{"formula": "amorphous SiO2 bearing 4.1 fluorine atoms per square nanometer", "case": "reaction Mo(CO)6 → Mo(CO)5* + CO, 1.45 nm² periodic slab model", "xc": "optB88-vdW//r²SCAN+rVV10", "remark": "r2SCAN+rVV10 missed its lab check on barriers; one patch of a glass that a learned potential made; the saddle may be that of another motion; the slab has a lower form", "energy barrier with respect to the adsorbed state [eV]": 1.58, "ETS − E(separated reactants) [eV]": 0.75}
{"formula": "otherwise hydrogen-covered silicon (110) surface", "case": "reaction I* + H* → HI(g) (recombinative desorption) at two top atoms that surface each other across a trough (Si-I and Si-H), 1.25 nm² simulation cell", "xc": "RPBE//r²SCAN+rVV10", "remark": "r2SCAN+rVV10 missed its lab check on barriers; no saddle was found", "barrier height [eV]": 2.57}